a-InGaZnO₄, H atom (neighbours In at 1.91 Å (which has 4 O), In at 1.95 Å (5 O); nearest O at 2.53 and 2.54 Å) at an O vacancy holding one H (charge +1; as H on metal; the missing O was bonded to 3 In and 1 Ga; nearest metals In at 1.9 Å, In at 2.1 Å, Ga at 2.4 Å, In at 2.4 Å and Ga at 3.3 Å) by r2SCAN meta-GGA (remark: such values missed their lab check, which had only other elements; a learned potential made the glass; includes a lasting rearrangement of the glass) → quadrupole coupling C_Q of ²H 0.057 MHz, field-gradient asymmetry η 0.22